{"compound": "PaRhS₃Tl", "space_group": "Cmcm", "method": "DFT (r2SCAN)", "Pa 5f orbital occupancy per atom": 1.7, "barycentre of the filled part of the Pa 5f band referenced to the Fermi energy [eV]": -1.77, "S 3p orbital occupancy per atom": 4.3, "barycentre of the filled part of the S 3p band referenced to the Fermi energy [eV]": -3.74}
{"compound": "Ba₂IrPtSn₄", "space_group": "Amm2", "system": "Mössbauer signal from 119Sn nuclei", "method": "DFT (r2SCAN)", "mean IS (vs. CaSnO₃ or SnO₂) [mm/s]": 1.97}
{"compound": "CaHfTaIr2", "space_group": "I-4m2", "method": "DFT (r2SCAN)", "remark": "metallic, and in good metals electrons carry most of the heat", "Pugh's ratio B/G": 3.13, "longitudinal sound velocity [km s⁻¹]": 4.15, "shear sound velocity [km s⁻¹]": 1.96, "mean sound speed [km s⁻¹]": 2.21, "Debye temp. [K]": 238, "minimum lattice contribution to the thermal conductivity [W/(m K)]": 0.59}
{"compound": "In₂O₆ScV", "space_group": "R3", "method": "r²SCAN+U", "mean atomic volume [Å^3/atom]": 12}
{"compound": "MnPd5Cu6", "space_group": "Immm", "method": "DFT (r2SCAN)", "average net Bader charge per Mn atom [e]": 0.86, "average net Bader charge per Pd atom [e]": -0.35, "average net Bader charge per Cu atom [e]": 0.15}
{"compound": "In₄Sc₄Y₅", "space_group": "I4/m", "method": "DFT (r2SCAN)", "bulk resistivity times mean free path along the axis where the product is largest [×10⁻¹⁶ Ω m²]": 49.0}
{"compound": "PtSiTi", "space_group": "P2₁/m", "method": "DFT (r2SCAN)", "Ti 3d projected DOS at the Fermi level (states/eV per Ti atom)": 0.82, "Pt 5d projected DOS at the Fermi level (states/eV per Pt atom)": 0.13, "Si 3p projected DOS at the Fermi level (states/eV per Si atom)": 0.070}
{"compound": "CdMn7O12", "space_group": "Im-3", "method": "r²SCAN+U", "free-carrier plasma frequency [eV]": 2.83, "root-mean-square Fermi velocity [×10⁵ m/s]": 5.05, "product of electrical resistivity ρ and carrier mean free path λ [×10⁻¹⁶ Ω m²]": 31.2, "spin polarisation of the current [%]": 100}